Calculated properties

When TaB4 [P63/mmc] is calculated with HSE06, the enthalpy of formation is -0.26 eV atom⁻¹. When Mg4RhCu [P4/mmm] is calculated with GGA-PBEsol, the enthalpy of formation is -0.20 eV atom⁻¹. When ScRhPtSn [I-4m2] is calculated with r²SCAN, the enthalpy of formation is -0.94 eV atom⁻¹. We ran GGA-PBEsol on KAgSnF6 [P312] and found that its enthalpy of formation is -2.28 eV atom⁻¹. When CrZnAl2 [I-4m2] is calculated with GGA-PBEsol, the enthalpy of formation is -0.08 eV atom⁻¹. We ran SOGGA11 on TiZr2Si2 [P4/mbm] and found that its enthalpy of formation is -0.83 eV atom⁻¹. We ran MACE-MPA-0 (machine-learned potential) on Cs2OsZnC6N6 [Fm-3m] and found that its enthalpy of formation is -0.27 eV atom⁻¹. We ran MACE-MPA-0 (machine-learned potential) on BaZrAsPO8 [Cm] and found that its enthalpy of formation is -2.67 eV atom⁻¹. We ran PET-OMat-S (machine-learned potential) on Cs2Pb2I3Cl2Br [Amm2] and found that its enthalpy of formation is -1.38 eV atom⁻¹. When K3ClBr2 [P-3m1] is calculated with vdW-DF3-opt2, the enthalpy of formation is -2.05 eV atom⁻¹. We ran HSE06 on InGa2Al2As5 [I-4m2] and found that its enthalpy of formation is -0.49 eV atom⁻¹. When HfRuRhAl [F-43m] is calculated with r²SCAN, the enthalpy of formation is -1.06 eV atom⁻¹. When SrRu2GeAs [I4mm] is calculated with GGA-PBEsol, the enthalpy of formation is -0.60 eV atom⁻¹. When Cd3Zn3S5Te [P3m1] is calculated with WC (remark: doubtful: it includes the strain energy of another functional's geometry), the enthalpy of formation is -0.59 eV atom⁻¹. We ran r2SCAN+D3(BJ) on Mg2HgZnTe4 [R3m] and found that its enthalpy of formation is -0.67 eV atom⁻¹. When BeZn4S3Te2 [R3m] is calculated with SevenNet-l3i5 (machine-learned potential), the enthalpy of formation is -0.58 eV atom⁻¹. When AuCuGa2O4 [P-6m2] is calculated with MACE-MPA-0 (machine-learned potential), the enthalpy of formation is -1.37 eV atom⁻¹. We ran r²SCAN on Na3Li2InO4 [C2] and found that its enthalpy of formation is -1.57 eV atom⁻¹. When LiMgH3 [R3c] is calculated with r2SCAN+D3(BJ), the enthalpy of formation is -0.36 eV atom⁻¹. When SrZnO2 [Cmcm] is calculated with SevenNet-0 (machine-learned potential), the enthalpy of formation is -2.11 eV atom⁻¹. We ran rVV10 on InGa2AlAs4 [R3m] and found that its enthalpy of formation is -0.31 eV atom⁻¹. When Na2PtF6 [Fm-3m] is calculated with rev-vdW-DF2 (remark: doubtful: it includes the strain energy of another functional's geometry), the enthalpy of formation is -2.09 eV atom⁻¹. When BaCaTe2 [P4/mmm] is calculated with LDA, the enthalpy of formation is -1.65 eV atom⁻¹. When Ti3InO [Cmmm] is calculated with r2SCAN+D3(BJ), the enthalpy of formation is -1.25 eV atom⁻¹.